Simulation summary

r2SCAN+U gives Fe₃O₇B₂ in P1̄ a net spin moment of 0.0 μ_B/atom.

PBE gives PtCr in P4/mmm (non-spin-polarized) a V/N of 14 Å3/atom.